Formula & Space group & Functional & Remark & E$_{mix}$ (ref. Fe$_3$Pt and Cu$_3$Pt, both Pm-3m) [meV/atom] \\
\hline
FeCu$_5$Pt$_2$ & I4/mmm & r2SCAN+rVV10 & not the ground state; doubtful: it includes the strain energy of another functional's geometry & 23.83 \\